{"compound": "Ge2Si3", "space_group": "Imm2", "method": "r2SCAN", "direction-averaged hole mass mh (harmonic mean) [m₀]": 0.179}